Calculated properties

| crystal | space group | functional | lowest ω_opt(Γ) (< 0 if imaginary) [cm-1] |
|---|---|---|---|
| Ag-Cu compound Ag₂Cu | #129 | EAM (force field) | 63.92 |